NaBa3Nd3Si6O20 in Ama2 by DFT (r2SCAN) (remark: 4f moments left out) -> magnetic moment 0.00 μB/atom
LiO2 in P-42_1m by DFT (r2SCAN) -> magnetic moment 0.00 μB/atom
Lu3ZrN4 in P6_3/mmc by DFT (r2SCAN) (remark: the magnetic order is undecided) -> magnetic moment 0.00 μB/atom
RbLiAlF5 in C2/c by r2SCAN+rVV10 -> magnetic moment 0.00 μB/atom
Cd in Fm-3m by r2SCAN+rVV10 -> magnetic moment 0.00 μB/atom
Sr2AlSiBO7 in P2_1 by DFT (r2SCAN) -> magnetic moment 0.00 μB/atom
AgBiO2 in C2/c by r2SCANh -> magnetic moment 0.00 μB/atom
NaLi7Cu4Pb2Sn2 in P-42m by DFT (r2SCAN) -> magnetic moment 0.00 μB/atom
K6CaCl8 in Fm-3m by DFT (r2SCAN) -> magnetic moment 0.00 μB/atom
W6OsPt in Pm-3 by DFT (r2SCAN) -> magnetic moment 0.00 μB/atom
Pb5As2 in R-3m by optB86b-vdW -> magnetic moment 0.00 μB/atom
Li3Y3W2O12 in Ia-3d by hybrid DFT (HSE06) -> magnetic moment 0.00 μB/atom